We ran r²SCAN on Cr7Ge (space group P21/m) and found that its calculated density is 6.74 g cm⁻³, its decomposition energy ΔEd (compound minus competing phases) is 22 meV atom⁻¹, its cohesive energy Ec is 3.52 eV atom⁻¹ and its DOS(EF) is 0.33 per eV per atom.
We ran r²SCAN on the Fe₅B₂P(112) surface (space group I4/mcm) and found that its surface energy σ is 2.17 J m-2.
We ran r²SCAN on the AlMnTa(110) surface (space group Cmcm) and found that its surface energy σ is 2.33 J m-2.
When GaPt₂Mn₂Li (space group Pmmm) is calculated with r²SCAN, the cell volume per atom is 14.3 A^3/atom.
We ran r²SCAN on AlGa₂Mn (space group C2/m) (spin polarisation off) and found that its cell volume per atom is 13.6 A^3/atom.
When Be₄LiBN₄ (space group R3̄m) is calculated with r²SCAN, the net spin moment is 0.00 μ_B/atom.
When MoCaN₃ (space group C2/m) is calculated with r²SCAN, the net spin moment is 0.00 μ_B/atom.
When BiSr₆NaPo₆Te₂ (space group Fm3̄m) is calculated with r2SCAN+rVV10, the E_form is -1.50 eV atom⁻¹.
We ran vdW-DF-cx on Sb₂TeSe₂ (space group R3̄m) and found that its E_form is -0.18 eV atom⁻¹.
When AlGaCu₂S₄ (space group I4̄) is calculated with r²SCAN, the bulk modulus B0 is 87 GPa.
We ran r²SCAN on Ni₄ScSi₃ (space group Cmc2₁) and found that its cell volume per atom is 12.7 A^3/atom.
We ran r²SCAN on GaGe₁₄Bi (space group F4̄3m) and found that its calculated density is 5.61 g cm⁻³, its decomposition energy ΔEd (compound minus competing phases) is 52 meV atom⁻¹, its cohesive energy Ec is 3.67 eV atom⁻¹ and its DOS(EF) is 0.04 per eV per atom.